optPBE-vdW run on Y3MnAl3Si2 in P-62m finished: E_form = -0.63 eV per atom
r2SCAN run on Ga2Al4Sb3As3 in Cm finished: E_form = -0.35 eV per atom